Calculated properties

* a single Pb adatom on Rh(111): PBEsol (remark: the same calculation in r2SCAN+rVV10 missed its lab check on barriers) adatom migration barrier for hopping in the most favourable direction 0.084 eV